First-principles data

We ran PBEsol on CdMn3Te4 (P-3m1) (remark: not the ground state) and found that its magnetic moment is 1.43 μB per atom.

We ran PET-MAD-S 1.6 (machine-learned potential) on ordered Zr₀.₅Ti₁.₅VN₃ (No. 25) (ε_biax = +1.6% in the (001) plane) and found that its V/N is 9.9 Å3/atom.